the (100) orthorhombic F4FeMg surface (Cmmm, orthorhombic) (6.7 Å thin film) was studied in PBEsol, where its maximum site-projected spin moment equals 3.316 μB.